According to hybrid DFT (HSE06), C migration by the vacancy mechanism in monoclinic HfO2 (P21/c) (path: the lowest for long-range travel along one line, on O's site, paired with a vacancy of O, charge 0) (remark: not checked against measurements) has a lowest eigenvalue of the saddle-point elastic dipole tensor relative to the orientation-averaged ground state (positive for lattice expansion) of -13.2 eV, an intermediate principal component of the activation elastic dipole, saddle point minus orientation-averaged ground state (positive if it expands the crystal) of 14.2 eV and a max. principal value of the migration dipole tensor, transition state minus orientational average of the ground state (> 0 for expansion) of 19.9 eV.
According to LAK on r2SCAN geometries, a Ga atom (neighbours O at 1.81, 1.90 and 1.94 Å; nearest metal Ga at 3.06 Å; 1.97 Å from the defect) with the most spin in its sphere at an O vacancy (charge +1; the missing O was bonded to 3 Ga; nearest metals Ga at 1.6 Å, Ga at 2.0 Å, Ga at 2.1 Å, Zn at 3.1 Å and Ga at 3.1 Å) in amorphous Ga-Zn-O with Ga:Zn = 5:1 (remark: not checked against measurements; a learned potential made the glass; the isotropic part lacks core polarization; this form is never the stable one in HSE06) has a ⁶⁹Ga isotropic hyperfine coupling constant of 3363 MHz, a smallest-magnitude principal value of the ⁶⁹Ga hyperfine tensor of 3284 MHz, a gallium-69 principal hyperfine parameter A of intermediate magnitude of 3285 MHz and a ⁶⁹Ga hyperfine principal value (largest in magnitude) of 3520 MHz.
At the DD-r2SCAN level, In-site vanadium in bixbyite In<sub>2</sub>O<sub>3</sub> (Ia-3) (In site in a shell of 6 O, mean radius 2.19 Å, charge states +1 and 0 with net moments of 1 μB and 2 μB respectively) (remark: the host also self-traps holes; such values missed their lab check) shows a vertical photoluminescence energy for hole capture at charge 0 of 1.40 eV.
According to ωB97M-V/SMD//B3LYP-D4 with no outer waters, aqueous-phase [WO(C<sub>2</sub>H<sub>2</sub>O<sub>3</sub>)(OH)<sub>2</sub>(H<sub>2</sub>O)] (distorted octahedral, singlet, ligand bound by 1 alcohol O and 1 carboxyl O; ligand, in any protonation state: glycolate) has a HOMO energy of -10.398 eV, a LUMO eigenvalue (state may have diffuse character) of -0.041 eV, an implicit solvation energy of -154.3 kJ mol⁻¹ and a μ of 12.67 D.
According to rev-vdW-DF2, the reaction SiH3SiH2SiH2* → SiH2SiH2* + SiH3* on Ni-terminated δ-Ni2Si(100) (axes b < a < c) (remark: not checked against measurements; an adsorbate has partly split) has an energy change of the surface reaction, each species adsorbed on its own of -0.64 eV.
According to r2SCAN+rVV10//rev-vdW-DF2, the reaction SiCl2CH3* → SiClCH3* + Cl* on Si-terminated C54-TiSi2(111) (remark: the same calculation in rev-vdW-DF2 missed its lab check) has an activation energy (E<sub>a</sub>) relative to the adsorbed reactant state of 0.16 eV.
According to r2SCAN+rVV10, a restructured amorphous Si<sub>3</sub>N<sub>4</sub> surface bearing NH<sub>2</sub> and NH following exchange of 2.6 NH<sub>2</sub> per nm² for bromine (lateral cell area of 1.16 nm²) (remark: one patch of a glass that a learned potential made) has an E<sub>vac</sub>(modified) − E<sub>vac</sub>(unmodified), each relative to the potential deep in the slab of 0.94 eV.
At the transition-state theory on CCSD(T)//PBE0-D3(BJ) level, the gas-phase reaction SiEt4 + NH3 → SiEt3(NH2) + C2H6 (remark: not checked against measurements; the barrier from the reactants' complex may be much higher) shows a log10 of the rate per molecule in s⁻¹ at a co-reactant partial pressure of 100 Pa and 200 °C of -22.7, a log10 of the rate per molecule in s⁻¹ at a co-reactant partial pressure of 100 Pa and 300 °C of -18.2 and a log10 of the rate per molecule in s⁻¹ at a co-reactant partial pressure of 100 Pa and 400 °C of -15.0.
At the LAK on r2SCAN geometries level, an O atom (bonded to 1 In, 1 Ga and 1 Zn at 1.79 to 2.12 Å) in amorphous indium gallium zinc oxide with an atomic ratio of In:Ga:Zn = 1:3:2 (melt-quench model no. 5, without defects) (remark: such values missed their lab check; a learned potential made the glass) shows a ¹⁷O quadrupolar coupling constant C_Q of 5.40 MHz.
According to ωB97M-V//r2SCAN+rVV10, AlMe3 adsorbed on fluorinated α-Al2O3(0001), with 15.3 bridging F per nm² (non-dissociative adsorption, θ = 0.73 nm⁻²) (remark: not checked against measurements) has a ΔE<sub>ads</sub> relative to ½ Al2(CH3)6(g) of 0.06 eV.
According to PBE0-D3(BJ)//ωB97X-D3(BJ), the gas-phase dissociative ionization e⁻ + Mo(CO)4(SMe2) → Mo(CO)3(SMe2) + CO⁺ + 2 e⁻ (remark: not checked against measurements) has a 0 K thermochemical limit for the reaction of 15.73 eV.
According to HSE06 ΔSCF on r2SCAN geometries, an O atom (neighbours Zn at 1.96 Å (which has 4 O), Zn at 2.23 Å (5 O), In at 2.24 Å (4 O), In at 2.28 Å (6 O); 2.89 Å from the defect) at an O vacancy holding one H (charge +1; as H on metal; the missing O was bonded to 2 In and 1 Ga; nearest metals In at 2.1 Å, In at 2.4 Å, Zn at 2.6 Å, Ga at 2.7 Å and Zn at 3.1 Å) in amorphous indium gallium zinc oxide with an atomic ratio of In:Ga:Zn = 2:1:1 (remark: not checked against measurements; a learned potential made the glass; without the cell's charged background, about 0.2 eV higher per unit of positive charge) has a ΔBE(O 1s) relative to the O mean in the defect-free film of 0.14 eV.